| Compound | Symmetry | Method | Remark | Result |
|---|---|---|---|---|
| SiTe2(0001) [P-3m1] on an In2Ge2O7(110) [C2/m] substrate, fit 3 | - | r2SCAN+rVV10 with HSE06 band edges | this method failed a lab check: a barrier's change between two metals on one substrate | electron barrier 0.492 eV; hole barrier 3.39 eV |
| Fd-3m ZrW2(110) on Pmc21 AlGaN2(100) [wurtzite (11-20)] | - | r2SCAN+rVV10 with HSE06 band edges | this method failed a lab check: a barrier's change between two metals on one substrate | electron barrier 1.52 eV; hole barrier 2.87 eV |
| I4/mmm VNi3(101) on Ibam Ba2ZnAs2(110) | - | r2SCAN+rVV10 with HSE06 band edges | this method failed a lab check: a barrier's change between two metals on one substrate | electron barrier 0.0885 eV; hole barrier 1.03 eV |
| InGaSb2(100) [P-4m2] [zincblende (110)]/MoSe2(0001) [P63/mmc] junction | - | r2SCAN+rVV10 with HSE06 band edges | - | valence offset (film less substrate) 0.734 eV |
| Pm-3m Sc3InN(100) on Fm-3m TaN(100) | - | r2SCAN+rVV10 | - | work of separation 4.06 J/m²; shortest distance across 2.13 Å; contact potential 0.263 eV |
| GaS/HfSe3 vdW heterojunction | - | HSE06 with r2SCAN's spin-orbit shift | - | theoretical lower sheet's gap 1.05 eV; theoretical upper sheet's gap 3.30 eV |
| Y3MnC3 | Cmcm | DFT-r2SCAN | - | bulk modulus 120 GPa |
| Im-3m Cr(100) on I-42d AgInTe2(001) | - | r2SCAN+rVV10 | - | shortest distance across 2.67 Å; interface dipole -1.57 eV |
| C2/c NdNbO4(010) on P42/nmc HfO2(100) | - | r2SCAN+rVV10 | - | work of separation 1.68 J/m²; shortest distance across 2.16 Å; interface dipole 0.0477 eV |
| Zn(0001) on a BeAl2O4(100) substrate | - | r2SCAN+rVV10 with HSE06 band edges | - | electron barrier 4.20 eV |
| Ta2C(0001) [P-3m1]/CaMoO4(101) [I41/a] | - | r2SCAN+rVV10 | - | shortest distance across 1.96 Å; interface dipole 2.48 eV |
| Au(111) [Fm-3m]/ZnCr2O4(111) [Fd-3m], fit 3 | - | r2SCAN+rVV10 | - | shortest distance across 2.14 Å; interface dipole -0.227 eV |
| HoRh(110) [Pm-3m]/Ni2B(101) [I4/mcm], fit 4 | - | r2SCAN+rVV10 | - | work of separation 3.56 J/m²; shortest distance across 2.20 Å; contact potential -1.28 eV |
| Fm-3m BaO(100) on F-43m NbRuSb(100) | - | r2SCAN+rVV10 with HSE06 band edges | - | valence offset (film less substrate) -1.37 eV; conduction offset (film less substrate) 0.865 eV |
| stack with W oxide between amorphous SiO2 and amorphous HfO2 | - | DFT-r2SCAN | a learned potential made the glass | energy per cation from its crystalline oxide 0.203 eV |
| GaAs(110) [F-43m]/CuGaS2(101) [I-42d] | - | r2SCAN+rVV10 | - | work of separation 0.784 J/m²; shortest distance across 2.30 Å; interface dipole -0.139 eV |